Calculated properties

When gas-phase ligand exchange between TiBr4 and In(CH3)3 to form Ti(CH3)Br3 and In(CH3)2Br is calculated with transition-state theory with Eckart tunneling on r2SCAN-D4//ωB97X-D3(BJ) (remark: not checked against measurements; part of the path wasn't followed, so the barrier may be higher), the log10(k∞/cm³ molecule⁻¹ s⁻¹) at 100 °C is -16.8, the log10(k∞/cm³ molecule⁻¹ s⁻¹) at 200 °C is -16.5, the log10(k∞/cm³ molecule⁻¹ s⁻¹) at 300 °C is -16.3 and the log10(k∞/cm³ molecule⁻¹ s⁻¹) at 400 °C is -16.1.

We ran HSE06 (relaxed in HSE06) on O_i defect in amorphous Ga-Zn oxide, cation ratio Ga:Zn = 5:1 (site stable as a peroxide ion at charge 0, where one O sits 1.89 Å from Ga and the other 1.93 Å and 1.96 Å from Ga atoms) (remark: a learned potential made the glass; not checked against measurements, and a related check on crystals missed; the RPA puts such levels lower in energy; one site in one model) and found that its (0/2-) level's depth below the conduction band minimum is 1.48 eV.

We ran hybrid DFT (HSE06) on a magnesium–sodium defect pair (Mg_Si–Na_i) in α-quartz silicon(IV) oxide (charge 0, spin 1/2, about C1 symmetry, nucleus: O with 2 Si at 1.62 Å, 2.6 Å from the atom with the most spin) and found that its ¹⁷O A_iso is -8.83 MHz, its ¹⁷O dipolar hyperfine coupling T (A∥ = a_iso + 2T) is -5.86 MHz, its ¹⁷O quadrupole coupling constant is -5.27 MHz, its asymmetry parameter η is 0.08, its spin-up minus spin-down electron count in the atom's Voronoi cell is 0.031 electrons and its s-projected spin magnetization within the atom's PAW sphere is 0.001 electrons.

We ran PBE0-D3(BJ)//ωB97X-D3(BJ) on the gas-phase ligand exchange RuOF4 + Zn(C2H5)2 → RuO(C2H5)F3 + Zn(C2H5)F (remark: not checked against measurements) and found that its enthalpy of reaction at 298 K is -176.7 kJ/mol.

We ran ωB97M-V//PBE0-D3(BJ) on the gas-phase reaction NbF5(NH3) → NbF5 + NH3 (remark: not checked against measurements) and found that its reaction free energy at 500 K and 1 bar is 48 kJ/mol and its reaction free energy at 700 K and 1 bar is 21 kJ/mol.

When interstitial H at the perfect screw dislocation in BN (F-43m) (Burgers vector 1/2⟨110⟩, line along ⟨110⟩, lowest core structure found, one defect per 10.2 Å of line) is calculated with HSE06 on r2SCAN geometries (remark: the same calculation in r2SCAN missed its lab check in Si), the dislocation binding energy for a Fermi level 1.71 eV above the valence band maximum, positive if attractive is 2.93 eV and the dislocation binding energy for a Fermi level 4.51 eV above the valence band maximum, positive if attractive is 4.52 eV.

We ran HSE06-D3(BJ)//r2SCAN+rVV10 on the reaction Ga(CH3)3(g) → Ga(CH3)2* + CH3* (dissociative adsorption; Ga(CH3)2 goes to the N atom and CH3 to the Ga atom) at two bonded surface atoms (bare Ga and bare N) on clean (10-10)-oriented GaN with a lone aluminum atom in the closest of the like top-layer sites not bonded to the reaction site (surface cell area 1.32 nm²) (remark: not checked against measurements) and found that its binding energy before reaction (negative if bound) is -1.80 eV and its reaction energy relative to the separated reactants is -2.71 eV.

When a boron substitutional on phosphorus (B_P) in cubic aluminum monophosphide (charge state 0, 2 unpaired spins) is calculated with r2SCAN + T-matrix and Boltzmann transport (remark: this method missed its lab check; leaves out scattering by the defect's spin or reorientation; rough, as its electronic state depends on the k-points), the critical defect density nc for a 10% loss of lattice thermal conductivity (LTC) at room temperature is 5.3e+18 cm^-3 and the critical defect density nc for a 50% loss of lattice thermal conductivity (LTC) at room temperature is 7.3e+19 cm^-3.

When the decomposition of chemisorbed or physisorbed CH3CHCH2 to surface-bound CH3CHCH and H on Al/Ru-terminated RuAl(110) is calculated with harmonic transition-state theory on r2SCAN+rVV10//rev-vdW-DF2 (remark: the same calculation in rev-vdW-DF2 missed its lab check on barriers; the slab's lower magnetic state isn't used), the base-10 logarithm of the forward reaction rate constant in s⁻¹ at 200 °C is 11.5, the base-10 logarithm of the forward reaction rate constant in s⁻¹ at 300 °C is 11.8, the base-10 logarithm of the forward reaction rate constant in s⁻¹ at 400 °C is 12.1, the log10 of the backward rate constant in site⁻¹ s⁻¹ at 300 °C and unit coverages is 8.1 and the log10 of the reaction probability per incident gas molecule at 300 °C is 0.0.

We ran RPBE at r2SCAN's lattice on a vacancy–hydrogen defect pair (v_Sn–H_i) in α-tin(II) oxide (charge state -1, C1 symmetry, close to Cs) and found that its d(H–O) at the defect is 0.979 angstrom and its H···O distance from the defect H atom to the nearest acceptor it points toward is 2.293 angstrom.

We ran rev-vdW-DF2 on the reaction NiCp2* → Ni(Cp)* + (Cp)* on Ni/Si-terminated NiSi(111) precovered with 5.2 Cl per nm² (1.54 nm² cell) (remark: the layer rearranges into a higher form than its reference, and a lower one may exist; the search may have missed a lower arrangement of the layer; DFT didn't follow the whole path) and found that its dTS(Ni-C), breaking bond is 2.20 angstrom, its modulus of the imaginary harmonic frequency of the transition structure on a rigid slab is 85 cm-1, its net adsorbate charge at the transition state from Bader analysis is -0.54 e and its ZPE correction to Ea,fwd is -0.08 eV.

We ran B3LYP-D4/C-PCM on TS3 for Ti–O bond cleavage in Ti(OH)3-OTi(OH)3 (TiO2 cluster model) by aqueous HF2⁻ (1 further explicit water, etchant at 1 mol/L, a path on which the metal first binds the new group; at this point: Ti-O breaks) and found that its distance between the central Ti and the leaving O is 3.039 angstrom and its imaginary frequency (absolute value) is 40 cm-1.

When an ordered monolayer of the amine C12H27N (R-NH2 → RNH2*, R = dodecyl) on bare Re(0001) surface (coverage 5.08 molecules nm⁻², 1 per surface cell) is calculated with rev-vdW-DF2 (remark: not checked against measurements), the SAM formation energy per molecule vs the unfunctionalized surface and gas-phase precursor (negative if exothermic) is -1.81 eV, the reaction energy per unit area relative to the uncoated surface and gas-phase molecules (negative = favorable) is -9.2 eV/nm² and the work function of the surface without the monolayer is 5.29 eV.

When Hf(NMe2)4 adsorbed on TiN(111), with a full layer of F in the places of the next N (1.08 intact molecules per nm²) is calculated with rev-vdW-DF2 (remark: not checked against measurements; an idealized termination), the adsorbate binding energy Eb (more negative = stronger binding) is -0.59 eV.

We ran PBEsol on r2SCAN geometries on Re on Ta's site in amorphous Cu50Ta50 (mean over sites) (remark: the same calculation in r2SCAN missed its lab check; a learned potential made the glass; only 1 site gave a value; sites were chosen for an easy hop of the host's atom) and found that its ΔQ relative to Ta self-diffusion (ΔEm − Eb, vacancy mechanism, Eb > 0 for attraction) is 1.49 eV.

We ran optB88-vdW//rev-vdW-DF2 on Mo(NH3)P(PF3)3* → Mo(NH3)(PF3)3* + P* on the Mo/N-terminated β-Mo2N(001) surface (remark: the same calculation in rev-vdW-DF2 missed its lab check; the barrier may be too low, as DFT didn't follow the whole path) and found that its intrinsic activation energy of the surface step, from the adsorbed reactant is 0.25 eV.

We ran HISS on a gold substitutional on zinc (Au_Zn) in zinc blende ZnS (F-43m, No. 216) (total magnetic moment 2 μB for q = +1 and 1 μB for q = 0) and found that its ΔQ (+1/0) is 2.14 amu^½ Å and its ΔR_max between charge states +1 and 0 is 0.09 angstrom.

We ran rev-vdW-DF2 on IrCl3 on IrSi(011) (axes b < a < c), Si termination, precovered with 7.6 Cl per nm² (1.57 nm² surface supercell) (remark: the layer rearranges into a higher form than its reference, and a lower one may exist; an adsorbed state may be short-lived) and found that its q_ads (Bader) is -1.04 e, its ΔΦ_ads is 0.11 eV and its top harmonic vibrational frequency of the adsorbed species is 359 cm-1.

We ran r2SCAN with half a core hole on an O atom (of a hydroxyl; neighbours Ga at 1.88 Å (which has 4 O), Ga at 1.89 Å (5 O); H at 1.043 Å; 1.04 Å from the defect) at interstitial H (charge +1; as a hydroxyl; nearest metals Ga at 2.3 Å, Ga at 2.6 Å, Ga at 2.8 Å, Ga at 2.8 Å and Ga at 2.8 Å) in amorphous In-Ga oxide (In:Ga = 1:5) (remark: such values missed their lab check; a learned potential made the glass) and found that its E_onset(with defect) − E_onset(without defect) for the same atom's O K-edge absorption is 2.11 eV and its O K-edge absorption centroid shift relative to the same atom without the defect is 1.51 eV.

When the etch step (*Ge)(*GeH)GeCl2 → the surface without it + GeCl2(g) (GeCl2 leaving; once the site has reacted with 1 HCl) on Ge(110) surface with each topmost Ge atom bonded to one H atom (1.36 nm² supercell) is calculated with HSE06-D3(BJ)//r2SCAN+rVV10 with a ωB97M-V cluster correction (remark: not checked against measurements), the reaction energy, products adsorbed (before desorption) is 0.36 eV.

When solid Re(C10H15)(CO)3 (C10H15 has SMILES CC1=C(C)CC(C)=C(C)[CH-]1) (hypothetical molecular crystal built by substitution into the Mn analogue's structure, P21/c, 4 f.u. per primitive cell) is calculated with rev-vdW-DF2, the crystal density is 2.022 g/cm^3, the unit cell dimension along the unique axis is 9.224 angstrom and the lowest zone-center optical phonon frequency is 18 cm-1.

When a scandium–tantalum defect pair (Sc_Zr–Ta_Zr) in monoclinic zirconium(IV) oxide (charge +1, spin 1/2, about C1 symmetry, nucleus: O with 1 Sc at 2.14 Å and 2 Zr at 2.20 to 2.26 Å, with the most spin) is calculated with hybrid DFT (HSE06), the atomic p spin population ρp (PAW sphere) is 0.667 electrons.

We ran ωB97M-V/SMD//B3LYP-D4 on the aqueous cleavage of the Al-P bond of AlCl2(H2O)-PH2 (a cluster model of AlP) by OH⁻ (3 further explicit waters, etchant at 1 mol/L, hydrolysis) (remark: this method missed its lab check; the change with temperature is unreliable; a lower path may exist; the metal has fewer neighbors than in many solids, so may react far more easily than its film; the metal may hold too few waters; ωB97M-V's barriers on metals are below measured ones) and found that its Gibbs free energy barrier at 80 °C (largest rise from the reactants or any preceding minimum) is 47.2 kJ/mol and its common logarithm of the transition-state theory (TST) rate per bond per second in 1 molar etchant at 80 °C is 5.9.

When the first TS of Ti-O cleavage (TiO2 cluster model Ti(OH)3-OTi(OH)3, etchant HF with H3O⁺, aqueous) (3 further explicit waters, etchant at 1 mol/L, its parts already together, a path on which the metal first binds the new group; at this point: Ti-F forms and H transfer) is calculated with ωB97M-V/SMD//B3LYP-D4, the Ti-O Wiberg bond order (bond to the leaving group) is 0.75 and the Wiberg index of the developing Ti···F bond is 0.12.

When the reaction 1/2 H2(g) → H(surface) on 1L-MoS2 after adsorption of 5.7 H/nm² (surface unit cell of 1.40 nm²) is calculated with HSE06//r2SCAN+rVV10 (remark: not checked against measurements; a rebuilt layer, which a real surface needn't reach), the mean reaction energy between zero coverage and this coverage is 1.07 eV and the average ΔE of reaction over the coverage range from 2.9 per nm² to the present coverage is 1.06 eV.

We ran RPBE//rev-vdW-DF2 on the reaction Ru(acac)3* → Ru(acac)2* + acac* on Ru(10-15) precovered with 5.9 Al per nm² (1.69 nm² cell, acac: acetylacetonate) (remark: a lower path, on which other bonds change too, may exist; the reactant is unbound in this method, so this means little) and found that its intrinsic activation energy of the surface step, from the adsorbed reactant is 1.72 eV.

When the reaction MoO2(acac)2* → MoO2(CH3C(O)CHC(CH2)O)(acac)* + H* on Mo(321) precovered with 7.8 O per nm² (1.67 nm² cell, acac: acetylacetonate) is calculated with RPBE//rev-vdW-DF2 (remark: the clean surface was searched harder than the layer; it binds differently on the clean surface), the ΔEa,app (covered − clean), with gas-phase reference states is 3.80 eV.

We ran r2SCAN+rVV10 on the reaction H2(g) + C2H5* → H* + C2H6(g) (exchange with a surface group; the molecule's H atom bonds to the surface group's C atom, and the rest of the molecule stays on the surface) at a surface Al atom on H-passivated AlN(0001), except at the reaction site (three-quarters of the surface atoms H-terminated, an adjacent Al among them, A = 1.00 nm² per cell) (remark: not checked against measurements) and found that its reaction energy after desorption of the gaseous product, relative to the separated reactants is 0.31 eV and its reaction energy at the most stable site found, from separated reactants to separated products is 0.15 eV.

When K migration by the vacancy mechanism in Ti5Si3 (P63/mcm) (on Ti's site, paired with a vacancy of Ti) is calculated with RPBE on r2SCAN geometries (remark: the same calculation in r2SCAN missed its lab check), the diffusion activation energy at constant vacancy concentration is 2.22 eV.

We ran harmonic transition-state theory on rev-vdW-DF2 on SiHCl3(ads) → SiHCl2(ads) + Cl(ads) on acac-precovered (2.6 nm⁻²) Co/Si-terminated CoSi(100) (1.56 nm² cell, acac: acetylacetonate) (remark: this method missed its lab check on clean surfaces' barriers; a lower path may have been missed; DFT didn't follow the whole path) and found that its base-10 logarithm of the forward reaction rate constant in s⁻¹ at 200 °C is -0.5, its base-10 logarithm of the forward reaction rate constant in s⁻¹ at 300 °C is 1.5, its base-10 logarithm of the forward reaction rate constant in s⁻¹ at 400 °C is 3.0, its log10 of the backward rate constant in site⁻¹ s⁻¹ at 300 °C and unit coverages is -3.8 and its log10(sr) at 300 °C, with sr the reactive sticking coefficient without blocking by the layer is -10.3.

We ran ωB97M-V//ωB97X-D3(BJ) on the reactant complex of the gas-phase ligand exchange Co(tmeda)Cl2 + SiH3N(CH3)2 → Co(N(CH3)2)(tmeda)Cl + SiH3Cl (quartet; tmeda: tetramethylethylenediamine) (remark: not checked against measurements) and found that its H(298 K) − ΣH(free reactants, 298 K) is -39.5 kJ/mol.

We ran PBE0-D3(BJ)//ωB97X-D3(BJ) on gaseous RuHCl5 (remark: the singlet is spin-contaminated, so the true gap may be twice this; spin-contaminated; a species has a lower, rearranged form) and found that its singlet–triplet gap (ES − ET) is 54.2 kJ/mol.